DFT results

Crystal & Symmetry & System & Method & Result \\
\hline
La$_3$AsS$_3$ & C2 & neutral S monovacancy (VS) & r2SCAN+rVV10 & formation energy of a vacancy of the most electronegative species 4.44 eV; total magnetic moment difference (cell with one vacancy minus perfect cell) 0.00 μ_B \\
Th$_7$As$_4$O$_8$ & P2/m & - & DFT (r2SCAN) & net spin moment 0.00 μB per atom \\
NaLa intermetallic & P$\bar{3}$m1 & face: (0 0 1) & DFT (r2SCAN) & ⟨γ⟩_Wulff 0.35 J m-2; Wulff area fraction of the main facet family 51 %; degree of flatness of the equilibrium particle shape 2.37; elongation of the crystal's equilibrium form 1; sphericity of the equilibrium crystal shape 0.80; formation energy ΔE$_f$ for a 5 nm crystallite 0.161 eV atom⁻¹ \\
Li$_2$ThTe$_3$ (lithium thorium telluride) & R$\bar{3}$ & - & r2SCAN+rVV10 & net spin moment 0.00 μB per atom \\
La$_2$PTe & R$\bar{3}$m & - & DFT-PBE & density ρ 5.90 g/cm^3; E$_{compound}$ − E$_{competing}$ phases -78 meV/atom; cohesion energy 5.26 eV atom⁻¹; DOS at E$_F$ 0.48 per eV per atom \\
CaPb$_2$UO$_6$ (calcium lead uranium oxide) & P2$_1$/c & - & DFT (r2SCAN) & density ρ 8.32 g/cm^3; E$_{compound}$ − E$_{competing}$ phases 61 meV/atom; cohesion energy 5.55 eV atom⁻¹ \\
Na$_2$Mg$_2$Hf$_6$Tc$_5$ intermetallic & I4/mmm & - & r2SCAN+rVV10 & E$_{compound}$ − E$_{competing}$ phases 41 meV/atom; DOS at E$_F$ 0.71 per eV per atom \\
La2Ce2O7 & Fd-3m & - & the study of doping limits (r2SCAN, against HSE06's band edges) & n-type doping limit below the conduction band minimum 1.30 eV; p-type Fermi-level pinning energy above the valence-band maximum 1.19 eV \\
BaYSb (barium yttrium antimonide) & I4/mmm & - & r2SCAN+rVV10 & heat of formation -1.04 eV atom⁻¹ \\
Pt3Ga3Ge4 & Im-3m & - & DFT (r2SCAN) & heat of formation -0.35 eV atom⁻¹ \\
SrAl$_2$S$_4$ (strontium aluminum sulfide) & Cccm & - & DFT (r2SCAN) & net spin moment 0.00 μB per atom \\
ScSn$_2$ intermetallic & I4$_1$/amd & - & DFT (r2SCAN) & density ρ 6.58 g/cm^3; E$_{compound}$ − E$_{competing}$ phases 46 meV/atom; cohesion energy 3.94 eV atom⁻¹; DOS at E$_F$ 0.43 per eV per atom \\